CdZn3STe3 (space group R3m)
functional: Stillinger-Weber (force field)
lowest ω_opt(Γ) (< 0 if imaginary): 84.50 1/cm

Ag4Au4Ge (space group I4/mmm)
functional: GGA-PBEsol
lowest ω_opt(Γ) (< 0 if imaginary): 60.34 1/cm

orthorhombic iron monoaluminide (space group Imma, orthorhombic), ε_biax = +1% in the (001) plane
functional: GGA-PBEsol
lowest ω_opt(Γ) (< 0 if imaginary): 169.2 1/cm

MgLu2IrO6 (space group R-3)
functional: GGA-PBEsol
lowest ω_opt(Γ) (< 0 if imaginary): 104.6 1/cm

rhombohedral Ga2InB2N5 (space group R3m, rhombohedral), at p = 1.5 GPa
functional: SevenNet-0 (machine-learned potential)
lowest ω_opt(Γ) (< 0 if imaginary): 59.57 1/cm

trigonal Ca2H2O2ClBr (space group P3m1, trigonal)
functional: HSE
lowest ω_opt(Γ) (< 0 if imaginary): 53.43 1/cm

monoclinic PtZrSSe3 (space group Pm, monoclinic)
functional: rVV10
lowest ω_opt(Γ) (< 0 if imaginary): 74.93 1/cm

Sr2ScTaO6 (space group I4/m)
functional: r²SCAN
lowest ω_opt(Γ) (< 0 if imaginary): -46.58 1/cm
⟨ε_∞⟩: 4.297
directionally averaged long-wavelength refractive index: 2.073
birefringence Δn (n_e − n_o): 0.019

Hf4IrAu (space group P4/mmm)
functional: GGA-PBEsol
lowest ω_opt(Γ) (< 0 if imaginary): 64.51 1/cm

LaAuZnGa2 (space group I-4m2)
functional: HSEsol
lowest ω_opt(Γ) (< 0 if imaginary): 46.23 1/cm

trigonal TiCrSi2C4 (space group P3m1, trigonal)
functional: MACE-MPA-0 (machine-learned potential)
lowest ω_opt(Γ) (< 0 if imaginary): 92.06 1/cm

orthorhombic Ta2Ba2O7 (space group Imma, orthorhombic), at the lattice parameters of Ba2Bi2O7
functional: r²SCAN
lowest ω_opt(Γ) (< 0 if imaginary): -248.6 1/cm

TiNb2Mo3 (space group Cmm2)
functional: HSE
lowest ω_opt(Γ) (< 0 if imaginary): 58.10 1/cm

MgGa2HfO6 (space group R3), +2.4% uniaxial strain along [11-20], other dimensions held
functional: GGA-PBEsol
lowest ω_opt(Γ) (< 0 if imaginary): 132.7 1/cm
⟨ε_∞⟩: 4.371
directionally averaged long-wavelength refractive index: 2.091

hexagonal niobium digermanide (space group P6_222, hexagonal)
functional: HSE
lowest ω_opt(Γ) (< 0 if imaginary): 99.58 1/cm

SnTiS2Se2 (space group P3m1)
functional: r2SCAN+rVV10
lowest ω_opt(Γ) (< 0 if imaginary): 15.70 1/cm